First-principles data

Task: estimate the SevenNet-0 (machine-learned potential) result for the (010) surface of PdNiSi (Amm2) (5.6 Å film).
Answer: specific surface energy 1.13 J/m2